rev-vdW-DF2 predicts that the reaction Al(dmap)Cl2* → AlCl2* + dmap* on Al-terminated NiAl(100) (dmap: 1-dimethylamino-2-propoxide) (remark: this method missed its lab check; only an estimate, as no saddle converged; further bonds break past the saddle) has an activation barrier from the adsorbed reactant of 1.45 eV and an energy of the transition state relative to the gas-phase reactant of -1.18 eV.